DFT results

Ti2VPtN (P4/mmm), -0.5% biaxial strain in the (110) plane by r2SCAN meta-GGA -> volume 13.0 Å³/atom
ZrTiV3Ir (R3m) by PET-OMat-S (machine-learned potential) -> volume 15.8 Å³/atom
trigonal SrZn₂Sb₂ (P-3m1), +1.2% uniaxial strain parallel to [1-100] by r2SCAN meta-GGA -> mean transverse strain -0.299 %
B20 MnSi, under 10 GPa by DFT (PBEsol) -> lattice constant a 4.409 Å, density 6.433 g/cm³, mean distance to the nearest neighbour 2.234 Å, shortest distance from Mn to its first shell of neighbours 2.234 Å, longest distance from Mn to its first shell of neighbours 2.705 Å, change in volume -4.082 %; vs measured: MnSi (P213) at ambient pressure: a = 4.56 Å; MnSi (cubic, P213) at ambient pressure: density 5.9 g/cm³
SrAuS2 (R-3m) by r2SCAN meta-GGA -> mean distance to the nearest neighbour 2.421 Å, lattice constant a 4.627 Å, lattice constant c 21.41 Å, mean distance from the S site to its first shell of neighbours 2.233 Å
monoclinic Al₂TaC₂ (C2/m), ordered variant in C2/m by HSE06 hybrid DFT -> theoretical band gap 0.00 eV
tetragonal Pb₂Hg₂ZnSe₅ (I-4m2) by DFT-LDA (remark: doubtful: it includes the strain energy of another functional's geometry) -> formation energy -0.26 eV/atom
trigonal In₂Al₄P₃Sb₃ (P3m1) by HSE06 hybrid DFT -> theoretical band gap 0.28 eV